r²SCAN+rVV10 run on LaGaSe₂ in Pm finished: density = 6.19 g/cm³, energy above competing phases = 28 meV/atom, cohesive energy = 4.78 eV/atom
harmonic phonons (r²SCAN+U, with PBEsol+U's Born charges) run on Ni₁₅Ti₄O₂₄ in P3̄m1 finished: lowest optical phonon at Γ (negative if imaginary) by r2SCAN+U = 81 cm⁻¹, mean phonon frequency by r2SCAN+U = 366 cm⁻¹, zero-point energy by r2SCAN+U = 68.1 meV per atom, top of the phonon spectrum by r2SCAN+U = 793 cm⁻¹, harmonic heat capacity per volume at 298 K by r2SCAN+U = 3.13 MJ/(m³·K)
r²SCAN's bands fitted to HSE06's (with spin-orbit coupling) run on WTeSe in P3̄m1 finished: band gap of the bands used, in HSE06 with spin-orbit coupling = 1.09 eV
r²SCAN run on LiPrGe in P4/nmm finished: density = 5.47 g/cm³, energy above competing phases = 20 meV/atom, states at Fermi level = 0.26 per eV per atom
HSE run on BaCaCoN₂ in C2/m finished: calculated least direct gap = 1.62 eV, calculated band gap with spin-orbit coupling = 1.61 eV
r²SCAN run on (110)-oriented Zr₄CN surface in Imma finished: surface energy = 1.71 J/m2
Boltzmann equation in PET-MAD, on a structure that the potential relaxed and DFT didn't, with Ta's mass set to 50.9 run on Mg₂TaN₃ in Cmc2₁, temperature: 300, mass of: Ta, mass: 50.9 finished: mean lattice thermal conductivity at 300 K by the Boltzmann equation in a learned potential, with one element's mass changed = 47.40 W/(m K), lattice thermal conductivity in its best direction at 300 K by the Boltzmann equation in a learned potential, with one element's mass changed = 57.53 W/(m K), lattice thermal conductivity in its worst direction at 300 K by the Boltzmann equation in a learned potential, with one element's mass changed = 39.28 W/(m K), ratio of the best direction's lattice thermal conductivity to the worst's at 300 K by the Boltzmann equation in a learned potential, with one element's mass changed = 1.46, mean lattice thermal conductivity with one isotope of each element at 300 K by the Boltzmann equation in a learned potential, with one element's mass changed = 50.01 W/(m K), mean width of the phonons, as a share of their frequency, at 300 K by the Boltzmann equation in a learned potential, with one element's mass changed = 0.53 %
r²SCAN run on (130)-oriented Nb₃As surface in P4₂/n finished: surface energy = 2.01 J/m2
r²SCAN run on MgMnSi in P4/nmm finished: net magnetic moment = 0.00 μB/atom
HSE run on orthorhombic aluminium molybdate finished: net magnetic moment = 0.00 μB/atom
r²SCAN run on (120)-oriented Al₂SiTe surface in Pna2₁ finished: surface energy = 0.65 J/m2
a calculation of effective masses (r²SCAN on HSE06's structure, without spin-orbit coupling) run on LiTl(CN)4 in P-43m finished: holes' distance to the next band at their edge = 0.00 eV
HSE run on Mg3ZnSe4 in P-43m finished: calculated band gap = 3.20 eV
r²SCAN run on MnNiP in Pnma finished: volume = 11.9 Å³/atom
r²SCAN run on BaLaPb in I4/mmm, (001) surface finished: surface energy = 0.32 J/m2
phonons alone in PBEsol, with the spins held in order, at 300 K run on Mn₂CoSn₃ in Cmmm (remark: relaxed again to a volume 9% smaller than its try's) finished: phonon-limited mean free path of electrons at 300 K = 14.4 nm, phonon-limited resistivity at 300 K = 15.52 μΩ cm
r²SCAN+rVV10 run on BaCaSn in Pnma finished: volume = 37.5 Å³/atom
r²SCAN run on cadmium orthogermanate (Cd₂GeO₄) in P4₃22 finished: lattice thermal conductivity in its best direction at 300 K by the Boltzmann equation in r2SCAN = 6.39 W/(m K)
DD-r²SCANH with spin-orbit coupling run on Mg₄TeSe₂S in P4̄m2 finished: excess of the least direct gap over the band gap by DD-r2SCANH = 0.00 eV
HSE run on Hg₃ZnTe₄ in I4̄2m finished: net magnetic moment = 0.00 μB/atom
strained cells' stresses (r²SCAN) run on stannite CuZn₂GaSe₄ in I4̄2m, temperature: 600, bands: hse06, carriers: holes, doping: 19 finished: longitudinal modulus, as AMSET was given it = 110 GPa
r²SCAN+rVV10 run on Ruddlesden–Popper Ba₃Sn₂O₇ finished: volume = 15.3 Å³/atom
r²SCAN+rVV10 run on MoAlSi in I4mm finished: ratio of the second-greatest to the greatest of the three principal plasma energies = 1, share of sunlight that a flat surface absorbs = 54 %, transmittance of daylight through a film 10 nm thick = 41 %, plasmonic quality −ε1/ε2 at 633 nm = 0.00, reflectance at 633 nm = 37 %, contrast of the reflectance between polarisations at 633 nm = 11 points
r²SCAN run on (010)-oriented ScGaN₂ surface in Pmc2₁ finished: surface energy = 1.64 J/m2